At the HSE level, m-ZrO2 shows an on-site force constant of Zr (softest direction) of 21.7 eV/Å², an on-site force constant of Zr (intermediate direction) of 23.5 eV/Å² and an on-site force constant of Zr (stiffest direction) of 23.9 eV/Å².

At the r²SCAN level, Zr replacing Ga (Zr_Ga) in α-Ga2O3 (R-3c, no. 167) (defect charge of +1) shows an on-site force constant of Zr (softest direction) of 21.9 eV/Å², an on-site force constant of Zr (intermediate direction) of 28.0 eV/Å² and an on-site force constant of Zr (stiffest direction) of 28.0 eV/Å².

According to GGA-PBEsol, Zr replacing Si (Zr_Si) in 4H-SiC (P6_3mc, no. 186) (neutral defect on a quasi-cubic Si site of the 4H lattice) (remark: from a small supercell, whose images affect the defect strongly) has an on-site force constant of Zr (softest direction) of 21.5 eV/Å², an on-site force constant of Zr (intermediate direction) of 26.1 eV/Å² and an on-site force constant of Zr (stiffest direction) of 26.1 eV/Å².